First-principles data

compound; symmetry; system; method; result
Li5SiN3; C2221; C on N's site; the study of a defect (r2SCAN, against HSE06's band edges); defect's formation energy in mid-gap, under the growth that favours it 1.34 eV
cubic U3PbRb4O12; Im-3m; point defect N_O; the study of a defect (r2SCAN, against HSE06's band edges); defect's formation energy in mid-gap, under the growth that favours it 3.45 eV
PbCu2O2; C2/c; interstitial H; the study of a defect (r2SCAN, against HSE06's band edges); defect's formation energy in mid-gap, under the growth that favours it 1.11 eV
orthorhombic Cu2SrSiSe4; Ama2; point defect H_i; the study of a defect (r2SCAN+rVV10, against HSE06's band edges); "defect's formation energy in mid-gap, under the growth that favours it 0.68 eV; formation energy of interstitial H⁺ at the valence-band top 1.17 eV"
rhombohedral InYSe2; R-3m; point defect H_i; the study of a defect (r2SCAN, against HSE06's band edges); "defect's formation energy in mid-gap, under the growth that favours it 1.20 eV; formation energy of interstitial H⁺ at the valence-band top, from H2 gas 2.06 eV"
monoclinic ErKBr4; P2/c; point defect H_i; the study of a defect (r2SCAN, against HSE06's band edges); defect's formation energy in mid-gap, under the growth that favours it 2.07 eV
orthorhombic ZrCu2Cs2Te4; C222; point defect H_i; the study of a defect (r2SCAN, against HSE06's band edges); "defect's formation energy in mid-gap, under the growth that favours it 1.79 eV; formation energy of interstitial H⁺ at the valence-band top, from H2 gas 1.05 eV"
monoclinic CuLiO2; C2/m; point defect H_i; the study of a defect (r2SCAN, against HSE06's band edges, with one trapped carrier's self-interaction removed); defect's formation energy in mid-gap, under the growth that favours it 0.52 eV
tetragonal Th16As2O29; I-42m; point defect Sc_Th; the study of a defect (r2SCAN, against HSE06's band edges, with one trapped carrier's self-interaction removed); defect's formation energy in mid-gap, under the growth that favours it -0.41 eV
delafossite RhAgO2; -; point defect H_i; the study of a defect (r2SCAN, against HSE06's band edges); "defect's formation energy in mid-gap, under the growth that favours it 2.19 eV; formation energy of interstitial H⁺ at the valence-band top 0.63 eV"
antifluorite sodium polonide; -; point defect H_i; the study of a defect (r2SCAN+rVV10, against HSE06's band edges); defect's formation energy in mid-gap, under the growth that favours it 1.81 eV
LaCuOS; P4/nmm; Au on Cu's site; the study of a defect (r2SCAN, against HSE06's band edges); defect's formation energy in mid-gap, under the growth that favours it 0.77 eV
KLuSnO4; Pnma; interstitial H; the study of a defect (r2SCAN+rVV10, against HSE06's band edges); defect's formation energy in mid-gap, under the growth that favours it 0.12 eV
rhombohedral LaTlSe2; R-3m; point defect H_i; the study of a defect (r2SCAN+rVV10, against HSE06's band edges); defect's formation energy in mid-gap, under the growth that favours it 1.16 eV
monoclinic Zn4SiTe6; P21; point defect H_i; the study of a defect (r2SCAN+rVV10, against HSE06's band edges); "defect's formation energy in mid-gap, under the growth that favours it 1.38 eV; formation energy of interstitial H⁺ at the valence-band top 0.93 eV"
Li3AlSe3; Pm; As on Se's site; the study of a defect (r2SCAN, against HSE06's band edges); defect's formation energy in mid-gap, under the growth that favours it 0.17 eV